Zn4Be3Se3Te4 in R3m | PET-MAD-S 1.6 (machine-learned potential) | bulk modulus: 56 GPa
AgMgRbTe₂ in I4̄m2 | PET-MAD-S 1.6 (machine-learned potential) | bulk modulus: 22 GPa
SnIn₇Au₄Rh₂ in Pm | PET-OMat-S (machine-learned potential) | bulk modulus: 66 GPa
Na2Ge2Se5 in P21/c | MACE-MPA-0 (machine-learned potential) | bulk modulus: 13 GPa
B₄P₃Bi in Amm2 | GGA-PBEsol | bulk modulus: 139 GPa
Be₂Hg₂MgSe₅ in I4̄m2 | PET-OMAD-S (machine-learned potential) | bulk modulus: 58 GPa
AlGaSrS₄ in P4/nbm | PET-OMat-S (machine-learned potential) | bulk modulus: 34 GPa
Pt₅W in P4/mmm | PET-OMat-S (machine-learned potential) | bulk modulus: 249 GPa
Sr2ZrPbO6 in C2/m | r²SCAN | bulk modulus: 146 GPa
Fe7Co in I4/mmm | r²SCAN | bulk modulus: 183 GPa
C₁₈H₁₉F₂FeN₆O₃S₂ in Cc | r2SCAN+rVV10 (remark: doubtful: the run may have ended in a false, metastable or unconverged electronic or spin state) | bulk modulus: 17 GPa
Fe₄Hf₅Ge in P4/mmm | MACE-MPA-0 (machine-learned potential) (remark: doubtful: the cell is unstable against strain in DFT) | bulk modulus: 121 GPa